Calculated properties

crystal	space group	case	theory	result
CuRhAsO6	P-31c, trigonal	300 K	r²SCAN	lattice thermal conductivity (κl) along [100] 9.2 W/m·K; b-direction phonon thermal conductivity kph 9.2 W/m·K; lattice thermal conductivity along the c axis 5.3 W/m·K
LaZnPO	R-3m, rhombohedral	600 K	r²SCAN	lattice thermal conductivity κL 4.3 W/m·K; κL (isotopically pure) 4.3 W/m·K; κL at 100 nm grain size 2.9 W/m·K; thermal diffusivity α (lattice only) 2.0 mm²/s; isochoric heat capacity per unit volume 2.18 MJ/(m³ K); heat-capacity-weighted anharmonic linewidth-to-frequency ratio in percent 5.0